| Crystal | Space group | System | measured | Functional | Remark | Result |
|---|---|---|---|---|---|---|
| ZnCd$_2$Cl$_6$ | P-3m1 | point defect $\mathrm{Ga_{Cd}}$, 25% Ga doping | - | PBE+D3(BJ) | doubtful: the moment doesn't fit the electron count, so bands are partly filled on this k-mesh | net magnetic moment of the simulation cell (spin only) 0.778 μB; highest spin magnetic moment among all atomic sites 0.320 μB |
| HfSiO$_4$ | F-43m | point defect $\mathrm{B_{Si}}$, site fraction 1/4 | undoped HfSiO4 (amorphous): band gap = 6.0 eV | PBE | - | calculated largest E$_g$ near the Fermi energy 4.445 eV; calculated energy separation between the highest filled and lowest empty states 0.000 eV |
| Al₄InGaTe₃Se₃ | - | 2D sheet | - | LDA | doubtful: it includes the strain energy of another functional's geometry | formation energy per atom -0.42 eV per atom |
| Cu$_3$Ni$_2$ | I4/mmm | - | - | r²SCAN | doubtful | density of states N(E) averaged over approximately E$_F$ ± 0.2 eV 0.712 states/eV per atom |